Relaxed structures from a DFT study of the solute Ga on the (111) surface of Cu (Fm-3m); unreconstructed, with the B step (close-packed, with a triangular microfacet), on the vicinal (332) surface with terraces 11.7 Å wide, one Ga per 7.6 Å of step

They can include metastable forms, forms that only their symmetry keeps from distorting, and reference structures, such as a clean host or a free molecule. Many lattices were held, and may come from another functional.

A slab (80 Cu and 1 Ga atoms), relaxed in PBEsol with the first 39 atoms held:
81
Lattice="7.5721 0 0 0 11.8387 0 0 0 23.9" pbc="T T F"
Cu 1.262 7.534 5.503
Cu 3.786 7.534 5.503
Cu 6.31 7.534 5.503
Cu 0 9.686 5.884
Cu 2.524 9.686 5.884
Cu 5.048 9.686 5.884
Cu 1.262 0 6.264
Cu 3.786 0 6.264
Cu 6.31 0 6.264
Cu 0 2.152 6.645
Cu 2.524 2.152 6.645
Cu 5.048 2.152 6.645
Cu 1.262 4.305 7.025
Cu 3.786 4.305 7.025
Cu 6.31 4.305 7.025
Cu 0 6.457 7.406
Cu 2.524 6.457 7.406
Cu 5.048 6.457 7.406
Cu 1.262 8.61 7.786
Cu 3.786 8.61 7.786
Cu 6.31 8.61 7.786
Cu 0 10.762 8.167
Cu 2.524 10.762 8.167
Cu 5.048 10.762 8.167
Cu 1.262 1.076 8.547
Cu 3.786 1.076 8.547
Cu 6.31 1.076 8.547
Cu 0 3.229 8.928
Cu 2.524 3.229 8.928
Cu 5.048 3.229 8.928
Cu 1.262 5.381 9.308
Cu 3.786 5.381 9.308
Cu 6.31 5.381 9.308
Cu 0 7.534 9.689
Cu 2.524 7.534 9.689
Cu 5.048 7.534 9.689
Cu 1.262 9.686 10.069
Cu 3.786 9.686 10.069
Cu 6.31 9.686 10.069
Cu 0 0.004 10.431
Cu 2.527 0.003 10.435
Cu 5.045 0.003 10.435
Cu 1.263 2.157 10.807
Cu 3.786 2.156 10.811
Cu 6.309 2.157 10.807
Cu 0 4.313 11.186
Cu 2.524 4.316 11.187
Cu 5.048 4.316 11.187
Cu 1.261 6.456 11.59
Cu 3.786 6.452 11.585
Cu 6.311 6.456 11.59
Cu 0 8.601 11.956
Cu 2.522 8.597 11.96
Cu 5.05 8.597 11.96
Cu 1.258 10.754 12.316
Cu 3.786 10.752 12.331
Cu 6.314 10.754 12.316
Cu 0 1.075 12.689
Cu 2.522 1.072 12.695
Cu 5.05 1.072 12.695
Cu 1.264 3.247 13.05
Cu 6.308 3.247 13.05
Cu 3.786 3.247 13.051
Cu 0 5.44 13.504
Cu 2.524 5.442 13.505
Cu 5.048 5.442 13.505
Cu 1.263 7.562 13.882
Cu 3.786 7.564 13.864
Cu 6.309 7.562 13.882
Cu 2.528 9.7 14.229
Cu 5.044 9.7 14.229
Ga 0 9.667 14.433
Cu 1.263 -0.001 14.589
Cu 3.786 0.001 14.579
Cu 6.309 -0.001 14.589
Cu 0 2.132 14.937
Cu 2.524 2.129 14.939
Cu 5.048 2.129 14.939
Cu 1.264 4.241 15.246
Cu 3.786 4.242 15.247
Cu 6.308 4.241 15.246

A slab (80 Cu and 1 Ga atoms), relaxed in PBEsol with the first 39 atoms held:
81
Lattice="7.5721 0 0 0 11.8387 0 0 0 23.9" pbc="T T F"
Cu 1.262 7.534 5.503
Cu 3.786 7.534 5.503
Cu 6.31 7.534 5.503
Cu 0 9.686 5.884
Cu 2.524 9.686 5.884
Cu 5.048 9.686 5.884
Cu 1.262 0 6.264
Cu 3.786 0 6.264
Cu 6.31 0 6.264
Cu 0 2.152 6.645
Cu 2.524 2.152 6.645
Cu 5.048 2.152 6.645
Cu 1.262 4.305 7.025
Cu 3.786 4.305 7.025
Cu 6.31 4.305 7.025
Cu 0 6.457 7.406
Cu 2.524 6.457 7.406
Cu 5.048 6.457 7.406
Cu 1.262 8.61 7.786
Cu 3.786 8.61 7.786
Cu 6.31 8.61 7.786
Cu 0 10.762 8.167
Cu 2.524 10.762 8.167
Cu 5.048 10.762 8.167
Cu 1.262 1.076 8.547
Cu 3.786 1.076 8.547
Cu 6.31 1.076 8.547
Cu 0 3.229 8.928
Cu 2.524 3.229 8.928
Cu 5.048 3.229 8.928
Cu 1.262 5.381 9.308
Cu 3.786 5.381 9.308
Cu 6.31 5.381 9.308
Cu 0 7.534 9.689
Cu 2.524 7.534 9.689
Cu 5.048 7.534 9.689
Cu 1.262 9.686 10.069
Cu 3.786 9.686 10.069
Cu 6.31 9.686 10.069
Cu 0 11.834 10.436
Cu 2.524 11.836 10.437
Cu 5.048 11.836 10.437
Cu 1.262 2.152 10.807
Cu 3.786 2.154 10.812
Cu 6.31 2.152 10.807
Cu 0 4.316 11.198
Cu 2.527 4.316 11.192
Cu 5.045 4.316 11.192
Cu 1.268 6.459 11.578
Cu 3.786 6.458 11.589
Cu 6.304 6.459 11.578
Cu 0 8.61 11.953
Cu 2.527 8.604 11.956
Cu 5.046 8.604 11.956
Cu 1.265 10.754 12.328
Cu 3.786 10.754 12.326
Cu 6.307 10.754 12.328
Cu 0 1.066 12.694
Cu 2.527 1.068 12.695
Cu 5.045 1.068 12.695
Cu 1.268 3.226 13.05
Cu 3.786 3.243 13.058
Cu 6.304 3.226 13.05
Cu 2.532 5.449 13.519
Cu 5.04 5.449 13.519
Ga 0 5.498 13.584
Cu 1.276 7.612 13.869
Cu 3.786 7.584 13.869
Cu 6.296 7.612 13.869
Cu 0 9.722 14.226
Cu 2.528 9.716 14.228
Cu 5.044 9.716 14.228
Cu 1.265 11.834 14.585
Cu 3.786 11.833 14.586
Cu 6.307 11.834 14.585
Cu 0 2.103 14.949
Cu 2.53 2.108 14.948
Cu 5.042 2.108 14.948
Cu 1.273 4.194 15.265
Cu 3.786 4.219 15.255
Cu 6.299 4.194 15.265

A slab (80 Cu and 1 Ga atoms), relaxed in PBEsol with the first 39 atoms held:
81
Lattice="7.5721 0 0 0 11.8387 0 0 0 23.9" pbc="T T F"
Cu 1.262 7.534 5.503
Cu 3.786 7.534 5.503
Cu 6.31 7.534 5.503
Cu 0 9.686 5.884
Cu 2.524 9.686 5.884
Cu 5.048 9.686 5.884
Cu 1.262 0 6.264
Cu 3.786 0 6.264
Cu 6.31 0 6.264
Cu 0 2.152 6.645
Cu 2.524 2.152 6.645
Cu 5.048 2.152 6.645
Cu 1.262 4.305 7.025
Cu 3.786 4.305 7.025
Cu 6.31 4.305 7.025
Cu 0 6.457 7.406
Cu 2.524 6.457 7.406
Cu 5.048 6.457 7.406
Cu 1.262 8.61 7.786
Cu 3.786 8.61 7.786
Cu 6.31 8.61 7.786
Cu 0 10.762 8.167
Cu 2.524 10.762 8.167
Cu 5.048 10.762 8.167
Cu 1.262 1.076 8.547
Cu 3.786 1.076 8.547
Cu 6.31 1.076 8.547
Cu 0 3.229 8.928
Cu 2.524 3.229 8.928
Cu 5.048 3.229 8.928
Cu 1.262 5.381 9.308
Cu 3.786 5.381 9.308
Cu 6.31 5.381 9.308
Cu 0 7.534 9.689
Cu 2.524 7.534 9.689
Cu 5.048 7.534 9.689
Cu 1.262 9.686 10.069
Cu 3.786 9.686 10.069
Cu 6.31 9.686 10.069
Cu -0.001 0 10.439
Cu 2.525 0 10.439
Cu 5.048 11.836 10.436
Cu 1.262 2.146 10.788
Cu 3.787 2.156 10.809
Cu 6.309 2.156 10.809
Cu 2.527 4.32 11.184
Cu 5.048 4.32 11.185
Cu 7.569 4.32 11.184
Cu 1.262 6.454 11.58
Cu 3.788 6.456 11.586
Cu 6.308 6.456 11.586
Cu 0 8.595 11.961
Cu 2.524 8.595 11.961
Cu 5.048 8.598 11.962
Cu 1.262 10.751 12.326
Cu 3.786 10.753 12.327
Cu 6.31 10.753 12.327
Cu 0 1.077 12.699
Cu 2.524 1.077 12.699
Cu 5.048 1.074 12.697
Cu 1.262 3.237 13.014
Cu 3.789 3.249 13.048
Cu 6.307 3.249 13.048
Cu 0.003 5.444 13.504
Cu 2.521 5.444 13.504
Cu 5.048 5.443 13.513
Cu 1.262 7.575 13.869
Cu 3.786 7.567 13.871
Cu 6.31 7.567 13.871
Cu 2.525 9.705 14.224
Cu 5.048 9.7 14.226
Cu 7.571 9.705 14.224
Cu 1.262 11.832 14.582
Cu 3.789 11.83 14.582
Cu 6.307 11.83 14.582
Cu 2.528 2.117 14.941
Cu 5.048 2.126 14.94
Cu 7.568 2.117 14.941
Cu 3.782 4.239 15.259
Cu 6.314 4.239 15.259
Ga 1.262 4.257 15.359

A slab (81 Cu and 1 Ga atoms), relaxed in PBEsol with the first 39 atoms held:
82
Lattice="7.5721 0 0 0 11.8387 0 0 0 23.9" pbc="T T F"
Cu 1.262 7.534 5.503
Cu 3.786 7.534 5.503
Cu 6.31 7.534 5.503
Cu 0 9.686 5.884
Cu 2.524 9.686 5.884
Cu 5.048 9.686 5.884
Cu 1.262 0 6.264
Cu 3.786 0 6.264
Cu 6.31 0 6.264
Cu 0 2.152 6.645
Cu 2.524 2.152 6.645
Cu 5.048 2.152 6.645
Cu 1.262 4.305 7.025
Cu 3.786 4.305 7.025
Cu 6.31 4.305 7.025
Cu 0 6.457 7.406
Cu 2.524 6.457 7.406
Cu 5.048 6.457 7.406
Cu 1.262 8.61 7.786
Cu 3.786 8.61 7.786
Cu 6.31 8.61 7.786
Cu 0 10.762 8.167
Cu 2.524 10.762 8.167
Cu 5.048 10.762 8.167
Cu 1.262 1.076 8.547
Cu 3.786 1.076 8.547
Cu 6.31 1.076 8.547
Cu 0 3.229 8.928
Cu 2.524 3.229 8.928
Cu 5.048 3.229 8.928
Cu 1.262 5.381 9.308
Cu 3.786 5.381 9.308
Cu 6.31 5.381 9.308
Cu 0 7.534 9.689
Cu 2.524 7.534 9.689
Cu 5.048 7.534 9.689
Cu 1.262 9.686 10.069
Cu 3.786 9.686 10.069
Cu 6.31 9.686 10.069
Cu 0 11.837 10.442
Cu 2.524 11.837 10.439
Cu 5.048 11.837 10.442
Cu 1.261 2.154 10.812
Cu 3.787 2.154 10.812
Cu 6.31 2.156 10.812
Cu -0.001 4.315 11.191
Cu 2.524 4.299 11.166
Cu 5.049 4.315 11.191
Cu 1.256 6.464 11.576
Cu 3.793 6.464 11.576
Cu 6.31 6.456 11.588
Cu -0.001 8.6 11.967
Cu 2.524 8.594 11.958
Cu 5.049 8.6 11.967
Cu 1.265 10.746 12.334
Cu 3.783 10.746 12.334
Cu 6.31 10.755 12.33
Cu 0 1.073 12.697
Cu 2.524 1.071 12.698
Cu 5.048 1.073 12.697
Cu 1.259 3.24 13.065
Cu 3.789 3.24 13.065
Cu 6.31 3.249 13.061
Cu 2.524 5.393 13.396
Cu 5.05 5.443 13.512
Cu 7.57 5.443 13.512
Cu 1.254 7.584 13.901
Cu 3.794 7.584 13.901
Cu 6.31 7.574 13.878
Cu 2.524 9.707 14.247
Cu 5.052 9.715 14.233
Cu 7.568 9.715 14.233
Cu 1.26 0.006 14.588
Cu 3.788 0.006 14.588
Cu 6.31 0.007 14.592
Cu 0.002 2.136 14.946
Cu 2.524 2.131 14.948
Cu 5.046 2.136 14.946
Cu 6.31 4.244 15.261
Cu 1.269 4.256 15.3
Cu 3.78 4.256 15.3
Ga 2.524 6.379 15.655

A slab (81 Cu and 1 Ga atoms), relaxed in PBEsol with the first 39 atoms held:
82
Lattice="7.5721 0 0 0 11.8387 0 0 0 23.9" pbc="T T F"
Cu 1.262 7.534 5.503
Cu 3.786 7.534 5.503
Cu 6.31 7.534 5.503
Cu 0 9.686 5.884
Cu 2.524 9.686 5.884
Cu 5.048 9.686 5.884
Cu 1.262 0 6.264
Cu 3.786 0 6.264
Cu 6.31 0 6.264
Cu 0 2.152 6.645
Cu 2.524 2.152 6.645
Cu 5.048 2.152 6.645
Cu 1.262 4.305 7.025
Cu 3.786 4.305 7.025
Cu 6.31 4.305 7.025
Cu 0 6.457 7.406
Cu 2.524 6.457 7.406
Cu 5.048 6.457 7.406
Cu 1.262 8.61 7.786
Cu 3.786 8.61 7.786
Cu 6.31 8.61 7.786
Cu 0 10.762 8.167
Cu 2.524 10.762 8.167
Cu 5.048 10.762 8.167
Cu 1.262 1.076 8.547
Cu 3.786 1.076 8.547
Cu 6.31 1.076 8.547
Cu 0 3.229 8.928
Cu 2.524 3.229 8.928
Cu 5.048 3.229 8.928
Cu 1.262 5.381 9.308
Cu 3.786 5.381 9.308
Cu 6.31 5.381 9.308
Cu 0 7.534 9.689
Cu 2.524 7.534 9.689
Cu 5.048 7.534 9.689
Cu 1.262 9.686 10.069
Cu 3.786 9.686 10.069
Cu 6.31 9.686 10.069
Cu 2.527 0.001 10.433
Cu 5.048 0.002 10.437
Cu 7.569 0.001 10.433
Cu 1.262 2.153 10.809
Cu 3.787 2.156 10.809
Cu 6.309 2.156 10.809
Cu 0 4.316 11.186
Cu 2.524 4.316 11.186
Cu 5.048 4.313 11.186
Cu 1.262 6.452 11.588
Cu 3.786 6.453 11.583
Cu 6.31 6.453 11.583
Cu 0.002 8.591 11.961
Cu 2.522 8.591 11.961
Cu 5.048 8.596 11.965
Cu 1.262 10.756 12.312
Cu 3.79 10.757 12.324
Cu 6.306 10.757 12.324
Cu 2.528 1.073 12.694
Cu 5.048 1.073 12.705
Cu 7.568 1.073 12.694
Cu 1.262 3.244 13.052
Cu 3.786 3.247 13.053
Cu 6.31 3.247 13.053
Cu 0.002 5.443 13.504
Cu 2.522 5.443 13.504
Cu 5.048 5.439 13.5
Cu 1.262 7.568 13.916
Cu 3.79 7.553 13.881
Cu 6.306 7.553 13.881
Cu 2.562 9.689 14.205
Cu 5.048 9.695 14.233
Cu 7.534 9.689 14.205
Cu 1.262 0.031 14.586
Cu 3.784 11.833 14.61
Cu 6.312 11.833 14.61
Cu 2.528 2.139 14.947
Cu 5.048 2.13 14.944
Cu 7.568 2.139 14.947
Cu 3.789 4.25 15.246
Cu 6.307 4.25 15.246
Cu 1.262 4.25 15.246
Ga 1.262 10.04 16.222

A slab (81 Cu and 1 Ga atoms), relaxed in PBEsol with the first 39 atoms held:
82
Lattice="7.5721 0 0 0 11.8387 0 0 0 23.9" pbc="T T F"
Cu 1.262 7.534 5.503
Cu 3.786 7.534 5.503
Cu 6.31 7.534 5.503
Cu 0 9.686 5.884
Cu 2.524 9.686 5.884
Cu 5.048 9.686 5.884
Cu 1.262 0 6.264
Cu 3.786 0 6.264
Cu 6.31 0 6.264
Cu 0 2.152 6.645
Cu 2.524 2.152 6.645
Cu 5.048 2.152 6.645
Cu 1.262 4.305 7.025
Cu 3.786 4.305 7.025
Cu 6.31 4.305 7.025
Cu 0 6.457 7.406
Cu 2.524 6.457 7.406
Cu 5.048 6.457 7.406
Cu 1.262 8.61 7.786
Cu 3.786 8.61 7.786
Cu 6.31 8.61 7.786
Cu 0 10.762 8.167
Cu 2.524 10.762 8.167
Cu 5.048 10.762 8.167
Cu 1.262 1.076 8.547
Cu 3.786 1.076 8.547
Cu 6.31 1.076 8.547
Cu 0 3.229 8.928
Cu 2.524 3.229 8.928
Cu 5.048 3.229 8.928
Cu 1.262 5.381 9.308
Cu 3.786 5.381 9.308
Cu 6.31 5.381 9.308
Cu 0 7.534 9.689
Cu 2.524 7.534 9.689
Cu 5.048 7.534 9.689
Cu 1.262 9.686 10.069
Cu 3.786 9.686 10.069
Cu 6.31 9.686 10.069
Cu 0 0 10.429
Cu 2.522 11.836 10.439
Cu 5.05 11.836 10.439
Cu 1.263 2.155 10.811
Cu 3.786 2.162 10.801
Cu 6.309 2.155 10.811
Cu 0 4.314 11.189
Cu 2.524 4.317 11.188
Cu 5.048 4.317 11.188
Cu 1.263 6.451 11.584
Cu 3.786 6.455 11.583
Cu 6.309 6.451 11.584
Cu 0 8.589 11.95
Cu 2.524 8.597 11.968
Cu 5.048 8.597 11.968
Cu 3.786 10.75 12.339
Cu 1.26 10.755 12.324
Cu 6.312 10.755 12.324
Cu 0 1.07 12.694
Cu 2.532 1.082 12.685
Cu 5.04 1.082 12.685
Cu 1.26 3.241 13.057
Cu 6.312 3.241 13.057
Cu 3.786 3.251 13.053
Cu 0 5.436 13.505
Cu 2.524 5.441 13.505
Cu 5.048 5.441 13.505
Cu 1.263 7.553 13.879
Cu 3.786 7.565 13.875
Cu 6.31 7.553 13.879
Cu 0 9.669 14.204
Cu 2.521 9.695 14.248
Cu 5.051 9.695 14.248
Cu 1.298 0.015 14.576
Cu 3.786 0 14.594
Cu 6.274 0.015 14.576
Cu 2.53 2.136 14.946
Cu 5.042 2.136 14.946
Cu 0 2.115 14.976
Cu 1.261 4.242 15.247
Cu 6.311 4.242 15.247
Cu 3.786 4.252 15.249
Ga 0 10.82 16.352
